| Crystal | System | Method | Remark | O K-edge absorption onset at a cross section of 0.25 Mb [eV] | O K-edge absorption centroid position in the 528–548 eV window [eV] | O K-edge XANES peak energy (peak 1 of 2) [eV] | O K-edge photoabsorption peak location (no. 2 of 2) [eV] |
|---|---|---|---|---|---|---|---|
| InGaZnO4 (amorphous, low density, 4.75 g/cm³) | O atom (neighbours Zn at 1.98 Å (which has 4 O), Zn at 1.99 Å (4 O), Zn at 2.02 Å (4 O), In at 2.07 Å (5 O)), quenched sample no. 5, free of defects, convolved with a 1 eV broadening function, energies calibrated on the observed peak of ZnO | LAK with a full core hole on r2SCAN geometries | such values missed their lab check; a learned potential made the glass | 531.98 | 538.45 | 534.0 | 541.6 |